DFT results

transition-state theory on optB88-vdW//r2SCAN+rVV10 predicts that the reaction O-H* + HfCl4 → O-HfCl3* + HCl at a full inhibitor layer of aniline (bound by aniline + NH2* → C6H6N* + NH3; 3.8 per nm²), less one molecule per cell, on aminated monoclinic HfO$_2$(001) surface with 3.8 NH$_2$ and 3.8 OH groups per nm² (all in bridging sites) (1.06 nm² periodic slab, gas held at 10 Pa) (remark: not checked against measurements; from a constrained structure, not a true saddle; the products lie above the transition state; the slab has a lower form; with estimated vibrations) has a log10 of the net rate per site in s⁻¹, ignoring competing reactions (150 °C) of 2.7, a log10 of the net rate per site in s⁻¹, ignoring competing reactions (250 °C) of 4.0 and a log10 of the net rate per site in s⁻¹, ignoring competing reactions (350 °C) of 4.1. rev-vdW-DF2//r2SCAN+rVV10 predicts that the reaction Ru(EtCp)2 → C14H17Ru* + H* (by C-H scission, with the H going to the surface's O; Ru(EtCp)2 = bis(ethylcyclopentadienyl)ruthenium) at a full inhibitor layer of aniline (bound by aniline → C6H6N* + ½ H2; 4.0 per nm²), less one molecule per cell, on (2×2)-O/Ru(0001) with 1/4 ML of O at hcp sites (1.76 nm² of surface per supercell) (remark: not checked against measurements; an unconfirmed saddle) has a transition-state energy (relative to the separated reactants) of 0.50 eV, an activation barrier (from the adsorbed state) of 1.14 eV and a shift of the transition-state energy by the inhibitor (inhibited less uninhibited surface, each at its best site) of 1.07 eV. rev-vdW-DF2//r2SCAN+rVV10 predicts that the reaction C12H28NSi* → CH3* + C11H25NSi* at a full inhibitor layer of (dimethylamino)dimethyl(octyl)silane (bound by SiMe2(nOct)(NMe2) → SiC12H28N* + ½ H2; 1.1 per nm²) on clean TiN(100) (1.78 nm² of surface per supercell) (remark: r2SCAN+rVV10 missed its lab check on layers' densities and losses; a higher saddle may lie on the way; the saddle may be that of another motion) has an activation barrier of 1.97 eV. optB88-vdW//r2SCAN+rVV10 gives the reaction Mo(PhEt)2 → Mo(PhEt)* + PhEt (with further changes of bonds; Mo(PhEt)2 = bis(ethylbenzene)molybdenum) on dehydrated a-SiO$_2$ (1.4 free OH nm⁻², strained and exposed Si) (1.45 nm² of surface per supercell) (remark: not checked against measurements; one patch of a glass that a learned potential made; other bonds change too; the slab has a lower form) a reaction energy (from the separated reactants to the adsorbed products) of -1.22 eV, a reaction energy (from the separated reactants to the separated products) of -0.32 eV and a desorption energy of the gaseous product of 0.90 eV. transition-state theory on optB88-vdW//r2SCAN+rVV10 predicts that WF6 adsorbed on a full inhibitor layer of aniline (bound by aniline → C6H6N* + ½ H2; 2.7 per nm²), less one molecule per cell, on bare W(110) (1.48 nm² cell) (remark: not checked against measurements; with estimated vibrations) has a Arrhenius activation energy of molecular desorption (400 °C) of 2.97 eV, a log10 of the rate constant of molecular desorption in s⁻¹ (250 °C) of -11.0, a log10 of the rate constant of molecular desorption in s⁻¹ (400 °C) of -4.6 and a log10 of the rate constant of molecular desorption in s⁻¹ (550 °C) of -0.5.